Crystal & Space group & Case & Theory & Remark & Result \\
\hline
RbBaP & F$\bar{4}$3m & - & HSE06 & - & mass density 3.580 g/cm^3; avg. NN distance r$_{NN}$ 3.369 angstrom; lattice parameter a 7.780 angstrom; Rb–neighbour distance averaged over the 4 closest atoms 3.369 angstrom \\
SiGe & P21 & 2 + 2 superlattice & LDA & - & volume per atom 18.9 Å³ per atom \\
MoCo3Pt4 & I4/mmm & - & PBEsol & - & net magnetization 0.63 μB/atom \\
Ta2Pd5Ir5 & P2/m & 1 + 1 superlattice & HSE06 & - & electronic DOS in a window of about ±0.4 eV centered on the Fermi energy 0.540 states/eV per atom \\
MgSc$_2$O & R$\bar{3}$m & - & SevenNet-l3i5 (machine-learned potential) & - & ΔH$_f$ -1.36 eV/atom \\
Sr4Ag4AsPBi2 & P3m1 & 2 + 2 superlattice & PET-MAD-S 1.6 (machine-learned potential) & - & volume per atom 27.1 Å³ per atom \\
Sc$_3$InS$_6$ & R3 & - & AM05 & doubtful: it includes the strain energy of another functional's geometry & ΔH$_f$ -1.58 eV/atom \\
BaSrCuO$_3$ & Pmmn & 2 + 2 superlattice & MACE-MPA-0 (machine-learned potential) & - & ΔH$_f$ -2.14 eV/atom \\
Sr2Ag2Bi2Se3S3 & Pm & 1 + 1 superlattice & PBEsol & doubtful & m$_h$* (harmonic average over directions) 1.242 m_e \\
Ta2NiIrP2 & Pmn21 & 2 + 2 superlattice & v2-sregTM & - & electronic DOS in a window of about ±0.4 eV centered on the Fermi energy 0.528 states/eV per atom \\
scheelite-type CaMoO$_4$ & - & - & SG4 & - & m$_e$* 2.61 m_e \\
CrHfN2 & I41/amd & - & HSE06 & - & calculated bandgap 0.00 eV \\